Simulation summary

When substitutional Zr on the Ga site paired with substitutional Li on the Ga site (Zr_Ga–Li_Ga) in monoclinic Ga2O3 (charge 0, spin 1/2, on the Ga site with 4 O at a mean 1.84 Å and the Ga site with 6 O at a mean 2.00 Å, about C1 symmetry, nucleus: Ga with 6 O at 1.92 to 2.07 Å, 2.0 Å from the atom with the most spin) is calculated with PBEsol on HSE06 geometries (remark: the sign means little, as η is near 1), the quadrupole coupling eQVzz/h of ⁶⁹Ga is 9.69 MHz.

We ran DD-PBE0 on HSE06 geometries on substitutional Ge on the Ga site paired with substitutional Fe on the Ga site (Ge_Ga–Fe_Ga) in wurtzite GaN (charge +1, spin 5/2, about Cs symmetry, nucleus: Ga with 4 N at 1.94 to 1.95 Å, 3.19 Å from the atom with the most spin, mean of 2 alike) and found that its quadrupole coupling eQVzz/h of ⁶⁹Ga is -2.73 MHz and its net spin on the atom (in its Voronoi cell) is 0.011 electrons.